{"compound": "monoclinic K3CeBi2Se6", "space_group": "C2/m", "method": "r2SCAN+rVV10", "E_hull [meV atom⁻¹]": 0.0, "cohesive energy Ec [eV/atom]": 3.66, "crystal density [g/cm³]": 5.24, "DFT+SOC formation energy [eV/atom]": -1.243}
{"compound": "rhombohedral CsZn2CrI8", "space_group": "R-3", "method": "r2SCAN+U+rVV10", "closest Zn–I contact distance [Å]": 2.54, "closest Cr–I contact distance [Å]": 2.76, "closest Cs–I contact distance [Å]": 4.09}
{"compound": "tetragonal Mg5Zr3", "space_group": "P4/mmm", "method": "DFT-r2SCAN", "density of states at the Fermi level [per eV per atom]": 0.48}
{"compound": "orthorhombic SmOF", "space_group": "Pnma", "method": "DFT-r2SCAN", "remark": "4f levels left out", "bandgap pressure coefficient αP [meV/GPa]": 11.4, "calculated bandgap volume deformation potential αV [eV]": -1.51, "calculated volume deformation potential of the minimum direct band gap [eV]": -2.41, "bulk modulus under hydrostatic loading [GPa]": 133}
{"compound": "HfPd3Pt4", "space_group": "Immm", "method": "DFT-r2SCAN", "modulus of rigidity [GPa]": 81.6, "modulus of elasticity in tension [GPa]": 218, "Poisson ratio": 0.34, "crystal density [g/cm³]": 17.1, "bulk modulus under hydrostatic loading [GPa]": 226, "universal anisotropic index": 0.64}
{"compound": "monoclinic Sr3Cr2ZrO9", "space_group": "C2", "method": "r2SCAN+U", "electron effective mass [m_0]": 21.00}
{"compound": "rhombohedral MgC2S2O6F6", "space_group": "R-3", "method": "r2SCAN+rVV10", "K/G": 1.21, "longitudinal sound velocity [km/s]": 3.79, "transverse acoustic velocity [km/s]": 2.38, "average acoustic velocity [km/s]": 2.62, "Debye temperature θD [K]": 335, "minimum phonon thermal conductivity [W/mK]": 0.88}
{"compound": "monoclinic TiTeSe4", "space_group": "P2/m", "method": "DFT-HSE06", "calculated minimum direct band gap [eV]": 0.65, "calculated band-gap energy (incl. SOC) [eV]": 0.45, "calculated SOC-corrected minimum direct gap [eV]": 0.59}